First-principles data

DFT-PBEsol predicts that a neutral vacancy on the oxygen sublattice (V<sub>O</sub>) (next to 1 Ge, 1 Si and 1 Sn) in ordered Sn<sub>0.25</sub>Ge<sub>0.5</sub>Si<sub>0.25</sub>O<sub>2</sub> [#3] (pure-element reservoirs, 24-atom supercell) has a formation energy of 4.04 eV.